Simulation summary

formula & space group & case & theory & remark & result & measured \\
\hline
Fe₂Na₂OTe₂ & I4/mmm, tetragonal & on the lattice of Na2Fe2OSe2 & LDA & - & magnetization M 0.89 μB/atom & - \\
Be₂HgCd₂Se₅ & R3m, rhombohedral & - & TM & - & cell volume per atom 23.5 A^3/atom & - \\
InBa₃O & Pm3̄m, cubic & - & HSE06 & - & theoretical E_gap 0.00 eV & - \\
Zr2IrPtCu2Al2 & P-4m2 & - & HISS & - & electronic DOS in a window of about ±0.2 eV centered on the Fermi energy 0.436 states/eV per atom & - \\
CoO & R3m, rhombohedral & - & HSE06 & - & maximum spin magnetic moment on a single atom 2.547 Bohr magnetons & CoO (NaCl type): ordered moment 3.8 μB (for Co, low temperature, type 2 structure, moment 11.5 deg from [001], neutron diffraction) \\
ordered Hg₀.₈Cd₀.₂Se₀.₈Te₀.₂ & Imm2, orthorhombic & - & PBEsol & - & G_Hill 14.05 GPa; Young's modulus (Voigt–Reuss–Hill average) 38.48 GPa; Poisson's ratio νH in the Hill approximation 0.370; longitudinal sound velocity vl (polycrystalline) 2.997 km/s; transverse acoustic velocity vT in polycrystalline form 1.363 km/s; θD^el 147.5 K & - \\
ordered Zn₀.₂₅Hg₀.₇₅Te & Amm2, orthorhombic & - & LDA & without LO-TO splitting & highest optical phonon frequency at Γ 170 1/cm & - \\
CrN & P-62m & - & r²SCAN-L & - & electronic DOS in a window of about ±0.2 eV centered on the Fermi energy 0.540 states/eV per atom; spin polarization near the Fermi level 66.59 %; maximum spin magnetic moment on a single atom 1.322 Bohr magnetons & CrN (orthorhombic, Pnma): ordered moment 2.4 μB (for Cr) \\
AsVO4 & I41/amd & - & LDA & - & cell volume per atom 11.8 A^3/atom & - \\
SrLaRh2N2 & P-4m2 & - & LDA & doubtful: it includes the strain energy of another functional's geometry & formation energy -0.91 eV/atom & - \\
InBN₂ & I4̄2d, tetragonal & - & PBEsol & - & electron effective mass m* 0.32 m₀ & - \\
Y₃As₂ & R3̄m, rhombohedral & - & r²SCAN+D3(BJ)+SOC & - & electronic DOS in a window of about ±0.2 eV centered on the Fermi energy 0.761 states/eV per atom & - \\
CuZnPb₄O₆ & C2/m, monoclinic & - & r²SCAN & - & wavenumber of the lowest-lying optical phonon at the Brillouin zone centre (negative if imaginary) -185.5 1/cm & - \\
PbSc₃ & P6₃/mmc, hexagonal & - & HSE06 & doubtful: the k-mesh, or the interpolation on it, may be too coarse & electronic DOS in a window of about ±0.2 eV centered on the Fermi energy 1.176 states/eV per atom & - \\
AuSrSi & I4̄m2, tetragonal & - & HSE06 & - & formation energy -0.57 eV/atom & - \\
Al₂GaSb₃ & P3m1, trigonal & at 8 GPa & RS-DDH & - & theoretical minimum direct band gap 1.484 eV & - \\
ZnGeO₃ & Amm2, orthorhombic & +2.4% uniaxial strain along [010] & PBEsol & - & theoretical E_gap 1.36 eV & - \\
AlAg₂Sr & R3̄m, rhombohedral & - & PBEsol & - & electronic DOS in a window of about ±0.2 eV centered on the Fermi energy 0.505 states/eV per atom; ⟨vF⟩ 7.038 10⁵ m/s; G_Hill 24.63 GPa; Young's modulus (Voigt–Reuss–Hill average) 63.24 GPa; elastic constant C11 113.1 GPa; elastic constant C12 42.71 GPa & - \\
YC8 & P6/mmm & - & r²SCAN+rVV10 & - & electronic DOS in a window of about ±0.2 eV centered on the Fermi energy 0.169 states/eV per atom & - \\
Al₄V₂Y & I4/mmm, tetragonal & - & mBEEF & - & cell volume per atom 16.7 A^3/atom & - \\
Nb₂HfSe₆ & P3̄1m, trigonal & - & r²SCAN+D3(BJ) & without LO-TO splitting & highest optical phonon frequency at Γ 278 1/cm & - \\
ordered Cd₀.₂Mg₀.₈Se₀.₈Te₀.₂ & Imm2, orthorhombic & - & HSE06 & - & formation energy -1.22 eV/atom & - \\
V3Mo5 & P4/mmm & at 8 GPa & optB88-vdW & doubtful: the average over energy may be far from the value at the Fermi level itself, and can even change the other way & electronic DOS in a window of about ±0.2 eV centered on the Fermi energy 0.556 states/eV per atom & - \\
HfSnS3Te & P3m1 & - & LDA & - & formation energy -0.94 eV/atom & - \\